Au2Cs3I (space group Immm), -1% strain applied along the [001] axis / r2SCAN+SOC / mean atomic volume: 51.7 Å³/atom